| Formula | Space group | Functional | Remark | Open-sheet share of the Fermi surface area [%] | Contribution of closed hole sheets to the total Fermi surface area [%] |
|---|---|---|---|---|---|
| YPt2Si2 | I4/mmm | r2SCAN | not checked against measurements; the lattice has imaginary phonons at 295 K in one or more functionals | 73 | 27 |